{"compound": "Co2PtNi3", "space_group": "P3m1, No. 156", "method": "PET-OMat-S (machine-learned potential)", "formation energy per atom [eV atom⁻¹]": 0.04}
{"compound": "TiBrClI2", "space_group": "Cmmm, No. 65", "system": "2 + 2 superlattice", "method": "r²SCAN+D3(BJ)", "volume [A^3/atom]": 31.2}
{"compound": "Ni6MnBi", "space_group": "R-3m", "system": "2 + 2 superlattice", "method": "DFT-r2SCAN", "remark": "doubtful: it includes the strain energy of another functional's geometry", "formation energy per atom [eV atom⁻¹]": 0.03}
{"compound": "Sc2InS", "space_group": "P63/mmc, No. 194", "method": "DFT-HSE06", "calculated bandgap [eV]": 0.00}
{"compound": "MgCdTeSe", "space_group": "P4mm, No. 99", "system": "2 + 2 superlattice", "method": "DFT-PBEsol", "formation energy per atom [eV atom⁻¹]": -0.67}
{"compound": "HfSc2Cu", "space_group": "P4/mmm", "method": "PBEsol+SOC", "average DOS within approximately ±0.4 eV of the Fermi level [states/eV per atom]": 1.136}
{"compound": "SrCaAgMg", "space_group": "Pm", "system": "1 + 1 superlattice", "method": "AM05", "calculated bandgap [eV]": 0.00}
{"compound": "BaCdBiH", "space_group": "P4/nmm, No. 129", "method": "DFT-HSE06", "median optical excitation energy [eV]": 3.270}